We ran TASK on an H interstitial near where Al2O3 meets the (0001) face of GaN (a-Al2O3/GaN(0001) (Ga face) interface 1, 3.7 Å into the a-Al2O3, 1 O bonded at q = +1, 2 Al bonded at q = -1) (remark: one site in one model; its depth differs with its charge; the same calculation in HSE06 missed its lab check) and found that its defect transition level (+1/-1) above E_V of GaN is 2.34 eV.
We ran scalar-relativistic PBE0 on a free pair of neutral calcium and xenon atoms (lowest state found, referenced to the free atoms) (remark: not checked against measurements) and found that its interatomic potential at 0.25 Å is 10993.4 eV, its interatomic potential at 0.3 Å is 7129.3 eV, its interatomic potential at 0.35 Å is 4815.8 eV, its interatomic potential at 0.4 Å is 3390.8 eV, its interatomic potential at 0.45 Å is 2474.2 eV and its interatomic potential at 0.5 Å is 1851.3 eV.
When a Zn atom (bonded to 4 O; 3.11 Å from the defect) at an O vacancy holding one H (charge -1; as H on metal; the missing O was bonded to 2 Ga and 1 Zn; nearest metals Zn at 1.2 Å, Ga at 1.8 Å, Ga at 2.2 Å, Zn at 3.1 Å and Zn at 3.6 Å) in In-Ga-Zn oxide (amorphous, 1:3:2 metal atomic ratio) is calculated with r2SCAN (remark: not checked against measurements; a learned potential made the glass; metals trap two of the electrons, and in HSE06 such forms are almost never as stable as charge +1; includes a lasting rearrangement of the glass; without the cell's charged background, about 0.2 eV higher per unit of positive charge; with the core hole its sign may differ), the initial-state contribution to the Zn 1s binding energy shift from the average over Zn atoms in the defect-free film is -0.10 eV and the initial-state chemical shift of the Zn 1s XPS binding energy from the same atom's defect-free value is -0.18 eV.
When the band of the O-H stretch of hydrogen-bonded OH bonded to two Al (the higher in wavenumber of 2 such; one mode per cell) at the reacting site after the step O-H* + SiMe3(NMe2) → O-SiMe3* + HNMe2 on surface-hydroxylated α-Al2O3(0001) with bridge-bonded OH at an areal density of 15.3 nm⁻² (cell covering 1.4 square nanometres) is calculated with PBEsol (remark: not checked against measurements; the product may have lower forms), the IR intensity per cell with the field normal to the surface is 0.3 km/mol.
We ran HSE06 on complex of one oxygen vacancy and 2 fluorine atoms near the a-HfO2/a-InGaZn4O7 interface (1.0 angstroms inside the HfO2 (amorphous) from interface 1) (remark: one site in one model; the defect moves or rebonds away from this site; a lower structure may be missing; not checked against measurements) and found that its reaction energy of passivation with F2 as the atomic reservoir, E_F at midgap of amorphous InGaZn4O7 (negative if exothermic) is -3.98 eV and its passivation energy from 2 HF with H2 as by-product, negative when exothermic, Fermi level mid-gap in amorphous InGaZn4O7 is 1.83 eV.
We ran transition-state theory on PBE0-D3(BJ) on the gas-phase reaction NbCl5 + NH3 → NbCl4(NH2) + HCl (remark: not checked against measurements; the barrier from the reactants' complex may be much higher) and found that its decadic logarithm of the rate per molecule (s⁻¹) at T = 200 °C with 100 Pa of the co-reactant is -0.5, its decadic logarithm of the rate per molecule (s⁻¹) at T = 300 °C with 100 Pa of the co-reactant is 0.1 and its decadic logarithm of the rate per molecule (s⁻¹) at T = 400 °C with 100 Pa of the co-reactant is 0.5.
We ran PW6B95-D3(BJ)//ωB97X-D3(BJ) on the reactant complex (RC) of the protolysis Ga(CH3)3(g) + H2O2(g) → Ga(CH3)2(OOH)(g) + CH4(g) (spin-zero state) (remark: not checked against measurements) and found that its relative enthalpy ΔH at 298 K (isolated reactants taken as zero) is -35.3 kJ mol⁻¹.
When gaseous ScI2 (name: scandium diiodide) is calculated with PBE0-D3(BJ)//ωB97X-D3(BJ) (remark: not checked against measurements), the vertical IP is 7.32 eV, the AIE is 6.95 eV and the adiabatic EA is 1.63 eV.
We ran HSE06-D3(BJ)//r2SCAN+rVV10 on the reaction In(CH3)3(g) → In(CH3)2* + CH3* (dissociative adsorption; In(CH3)2 goes to the N atom and CH3 to the In atom) at two bonded surface atoms (bare In and bare N) on clean InN (10-10) (cell cross-section 1.61 nm² parallel to the surface) (remark: not checked against measurements) and found that its E_ads before reaction (negative = bound) is -2.10 eV and its energy of the product relative to the separated reactants is -2.74 eV.
When a Si atom (bonded to 1 F at 1.61 Å and 3 Si at 2.36 to 2.42 Å; bonded to the added F; 0.8 Å into the Si from the interface) at a Si dangling bond (backed by three Si) with added F (charge 0; 0.1 Å into the Si from the interface) in a stack of SiO2 on (001) silicon (model 3) is calculated with r2SCAN ΔSCF on HSE06 geometries (remark: atoms' shifts narrowly missed their lab check; one small model of the interface; the frozen core made Si's shifts 12% too large in test molecules), the ΔBE (Si 2p, same atom, with defect minus without) is 1.06 eV.
We ran r2SCAN-D4/SMD//B3LYP-D4 on the aqueous oxidation of the Si-Si bond of Si(SiH3)3-SiH3 (a cluster model of silicon) by H2O2 (3 further explicit waters, etchant at 1 mol/L, multistep oxidation) (remark: this method missed its lab check) and found that its Gibbs free energy of activation ΔG‡ at 25 °C for the greatest climb from the reactants or any previously reached minimum is 87.5 kJ mol⁻¹ and its log₁₀(k_TST/s⁻¹) per bond (25 °C, [etchant] = 1 M) is -2.5.
When an O atom (bonded to 2 In and 2 Ga; 2.87 Å from the defect) at an O vacancy (charge 0; the missing O was bonded to 3 In and 1 Zn; nearest metals Zn at 1.7 Å, In at 1.8 Å, In at 2.6 Å, In at 3.1 Å and In at 3.3 Å) in amorphous InGaZnO4 quenched at 3 K/ps is calculated with r2SCAN (remark: not checked against measurements; a learned potential made the glass; with the core hole its sign may differ), the initial-state contribution to the O 1s binding energy shift from the average over O atoms in the defect-free film is -0.33 eV and the initial-state chemical shift of the O 1s XPS binding energy from the same atom's defect-free value is -0.14 eV.